Within MACE-MPA-0 (machine-learned potential), Ti7Sn (I4/mmm) is found to have a bulk modulus of 102 GPa.